At the PBEsol level, V3Si (space group #225) shows a density of states N(E) averaged over approximately EF ± 0.2 eV of 1.228 states/eV per atom and a mean magnitude of the group velocity on the Fermi surface of 2.081 10⁵ m/s.
According to PBEsol, Sn (space group #225) (+2.4% uniaxial strain along [111]) has a density of states N(E) averaged over approximately EF ± 0.2 eV of 0.530 states/eV per atom and a mean magnitude of the group velocity on the Fermi surface of 14.90 10⁵ m/s.
According to PBEsol, Al4Ba (space group #139) (+4.5% biaxial strain in the (001) plane, other dimensions held) has a density of states N(E) averaged over approximately EF ± 0.2 eV of 0.330 states/eV per atom, an E(ε) − E(0) of 30.98 meV/atom and an average in-plane stress (tensile positive) of 4.288 GPa.
At the PBEsol level, InCe3 (space group #221) (-0.75% biaxial strain in the (110) plane) shows a density of states N(E) averaged over approximately EF ± 0.2 eV of 3.281 states/eV per atom, a mean magnitude of the group velocity on the Fermi surface of 1.238 10⁵ m/s, a spin polarisation in the vicinity of the Fermi level of 32.10 %, a largest single-site spin moment (m_max) of 0.541 μB, an E(ε) − E(0) of 1.393 meV/atom and an average in-plane stress (tensile positive) of -0.862 GPa.
According to PBEsol, PtPdSi2 (space group Pmc21) (+3% biaxial strain in the (001) plane) has a density of states N(E) averaged over approximately EF ± 0.2 eV of 0.275 states/eV per atom and an average in-plane stress (tensile positive) of 8.080 GPa.
According to PBE, CrTiN2 (space group P4/mmm) (+3.6% uniaxial strain along [001]) has a density of states N(E) averaged over approximately EF ± 0.2 eV of 0.360 states/eV per atom, a mean magnitude of the group velocity on the Fermi surface of 5.378 10⁵ m/s, a spin polarisation in the vicinity of the Fermi level of -8.55 % and a largest single-site spin moment (m_max) of 2.307 μB.
At the PBEsol level, PtPdTe2Se2 (space group Pm) (+2.4% uniaxial strain along [010], other dimensions held) shows a density of states N(E) averaged over approximately EF ± 0.2 eV of 0.410 states/eV per atom, an E(ε) − E(0) of 5.874 meV/atom and an applied uniaxial stress (σ > 0 for tension) of 3.605 GPa.
According to r2SCAN, NiPdSi2 (space group #26) has a density of states N(E) averaged over approximately EF ± 0.2 eV of 0.244 states/eV per atom.
At the PBE level, GaAlMn6C2 (space group #225) (spins alternating (111) planes) shows a density of states N(E) averaged over approximately EF ± 0.2 eV of 0.776 states/eV per atom, a largest single-site spin moment (m_max) of 1.612 μB and an E − EFM (FM-initialized reference) of 2.72 meV per Mn atom.
According to LDA, γ-CuTi (space group #129) has a density of states N(E) averaged over approximately EF ± 0.2 eV of 0.575 states/eV per atom and a mean magnitude of the group velocity on the Fermi surface of 4.040 10⁵ m/s.
At the PBE level, rock-salt CdTe (space group Fm-3m) (on the lattice of HgTe) shows a density of states N(E) averaged over approximately EF ± 0.2 eV of 0.446 states/eV per atom, a mean magnitude of the group velocity on the Fermi surface of 5.300 10⁵ m/s, a GH of 17.98 GPa, an E_Hill of 47.47 GPa, a C11 of 75.94 GPa and a C12 of 28.08 GPa. Experimentally, unstrained CdTe (F-43m) has a shear modulus of 14 GPa (polycrystal, 298 K) and a Young's modulus of 36.5 GPa (polycrystal, 298 K, hot-pressed Irtran).
At the PBE+D3(BJ) level, TiS2 (space group #164) shows a density of states N(E) averaged over approximately EF ± 0.2 eV of 0.179 states/eV per atom, a mean magnitude of the group velocity on the Fermi surface of 3.311 10⁵ m/s, a GH of 36.73 GPa, an E_Hill of 87.78 GPa, a C11 of 148.9 GPa and a C12 of 29.17 GPa.